[r2SCAN shifted to the HSE06 gap] Li5SiP3 (space group Cc): calculated offset of the absorption onset above the band gap = 0.13 eV, absorption threshold for vertical transitions at α = 10 μm⁻¹ = 2.57 eV, 589 nm absorption coefficient due to k-conserving transitions = 0.85 per μm, limiting efficiency of a 0.5-micrometre-thick solar cell based on the direct absorption spectrum = 18.2 %